Computed values

formula, symmetry, system, theory, result, lab value
YPo, Fm-3m, -, r2SCAN meta-GGA, ΔEf -1.12 eV atom⁻¹, -
TaVNi(211) slab, Amm2, no spin, r2SCAN meta-GGA, surface energy 2.98 J/m^2, -
TiWP2, P-6m2, -, r2SCAN meta-GGA, shear modulus G 118 GPa; E-modulus 294 GPa, -
Tl2CuAsO4, P21, -, r2SCAN+U, volume per atom 17.2 Å^3/atom, -
CuInSiTe4, I-4, -, r2SCAN+rVV10, bulk elastic modulus 34 GPa, -
ZnBe2Te3, Imm2, -, HSE06+D3, calculated VBM–CBM gap 2.50 eV, -
Mn2InGe, I4mm, -, r2SCAN meta-GGA, net magnetization 0.03 μ_B/atom, -
Ba2PBr, R-3m, -, r2SCAN+rVV10, bulk elastic modulus 31 GPa, -
D019 Co3Pt, P63/mmc, -, r2SCAN meta-GGA, crystal density 12.87 g cm⁻³; E_hull (compound itself excluded from the hull) -49 meV atom⁻¹; atomization energy per atom 5.08 eV atom⁻¹; density of states at the Fermi level 0.49 per eV per atom, -
Ta3GaC2, P63/mmc, -, r2SCAN meta-GGA, crystal density 13.44 g cm⁻³; E_hull (compound itself excluded from the hull) -7 meV atom⁻¹; atomization energy per atom 7.63 eV atom⁻¹; density of states at the Fermi level 0.08 per eV per atom, -
SrCu6As4, I4/mmm, -, r2SCAN meta-GGA, net magnetization 0.00 μ_B/atom, -
Sr4As2O, I4/mmm, -, r2SCAN meta-GGA, shear modulus G 36 GPa; E-modulus 87 GPa, -
DyAl3, R-3m, -, r2SCAN meta-GGA, crystal density 5.27 g cm⁻³; E_hull (compound itself excluded from the hull) -21 meV atom⁻¹; density of states at the Fermi level 0.29 per eV per atom, DyAl3 (phase not stated): density 5.267 g/cm³ (X-ray density)
CsLiZn3O4, Cm, -, AFQMC on cohesion (with the RPA's size correction), E_coh (AFQMC) 3.64 eV atom⁻¹; fraction of the cohesive energy due to electron correlation 43 %, -
SrCaO2, R-3m, no spin, r2SCAN+rVV10, ΔEf -3.13 eV atom⁻¹, -
Ti5NbO12, C2/m, -, r2SCAN meta-GGA, shear modulus G 112 GPa; E-modulus 288 GPa, -